Computed values

compound & symmetry & system & functional & result \\
\hline
F2LaLu3N2Se2 & Cm, monoclinic & +1% equibiaxial strain in (010) & PBEsol & lowest optical phonon at the zone centre (negative if imaginary) 63.10 cm⁻¹; mean electronic relative permittivity 6.223; long-wavelength refractive index (mean over directions) 2.494 \\
Cu2InNi & I-4m2, tetragonal & - & PBEsol & energy of formation -0.03 eV/atom \\